DFT results

Cu4PdSb in #216, sheared by +3.38% between the [001] and [110] axes
functional: r²SCAN
DOS within ~0.2 eV of EF: 0.386 states/eV per atom
energy difference ΔE with respect to the unstrained lattice: 2.175 meV per atom
τ_shear: 1.530 GPa